Computed values

thermal ALD of MoSi2 on Si-terminated hexagonal MoSi2(10-11) from Mo(N(CH3)2)4, then SiH2I2, doses: 10 Pa for 2 s then 100 Pa for 10 s, with 5 s purges by a mean-field microkinetic model on optB88-vdW//rev-vdW-DF2 (worse than guessing on published processes) (remark: this model missed its lab check; growth from the precursor alone may be false; the model has no sink for the precursor's carbon, so any that stays limits growth; saturation is unsure, as dense layers rebuild the surface; unlimited, CVD-like growth from an endless supply of gas, off the film's composition, with solid C favoured) => net Mo growth per cycle at 200 °C 3500 atoms/nm², net Si growth per cycle at 200 °C 0.64 atoms/nm²
thermal ALD of Mo2N on Mo/N-terminated β-Mo2N(001) from MoF6, then N2H4, doses: 10 Pa for 2 s then 100 Pa for 10 s, with 5 s purges by a mean-field microkinetic model on RPBE//rev-vdW-DF2 (worse than guessing on published processes) (remark: this model missed its lab check; the model lacks some of a nitride's states, so a lack of growth may be false; saturation is unsure, as dense layers rebuild the surface; no growth of Mo2N, with solid MoF3 favoured; that may be false, as this functional puts deposition too far uphill) => net Mo growth per cycle at 100 °C 0.00 atoms/nm², net N growth per cycle at 100 °C 0.00 atoms/nm², net Mo growth per cycle at 200 °C 0.00 atoms/nm², net N growth per cycle at 200 °C 0.00 atoms/nm²
Mo thermal ALD process Mo(C6H6)2/O2/CH3OH on Mo(110), doses: 10 Pa for 2 s then 100 Pa for 10 s then 100 Pa for 10 s, with 5 s purges by a mean-field microkinetic model on RPBE//rev-vdW-DF2 (worse than guessing on published processes) (remark: this model missed its lab check; the model has no sink for the precursor's carbon, so any that stays limits growth; saturation is unsure, as dense layers rebuild the surface; self-limited growth; the precursor alone deposits more if its residues can form a compound; growth that counts as self-limited may still rise with the dose) => net Mo growth per cycle at 300 °C 19 atoms/nm², net Mo growth per cycle at 400 °C 15 atoms/nm²
thermal ALD of Mo5Si3 on Si-terminated Mo5Si3(110) using MoO2Cl2 and then SiH3Cl, doses: 10 Pa for 2 s then 100 Pa for 10 s, with 5 s purges by a mean-field microkinetic model on optB88-vdW//rev-vdW-DF2 (worse than guessing on published processes) (remark: this model missed its lab check; some by-products' volatility is assumed; saturation is unsure, as dense layers rebuild the surface; no growth of Mo5Si3, with solid SiO2 favoured; that may be false, as this functional puts deposition too far uphill) => net Mo growth per cycle at 400 °C 0.00 atoms/nm², net Si growth per cycle at 400 °C 0.00 atoms/nm²